PBE run on GaAl2AsSb2 (Pm, no. 6), +2.25% [010]/[100] shear strain finished: electron effective mass = 0.05 electron masses
r2SCAN+D4 run on InGaSeS (P3m1, no. 156), under 4 GPa pressure finished: electron effective mass = 0.38 electron masses